Computed values

HSE06 run on Au5Pt [Cmmm], -1.2% biaxial strain in the (100) plane finished: atomic volume = 17.1 A^3/atom
PET-MAD-S 1.6 (machine-learned potential) run on AlAuS2 [R-3m], +1% biaxial strain in the (0001) plane finished: atomic volume = 19.8 A^3/atom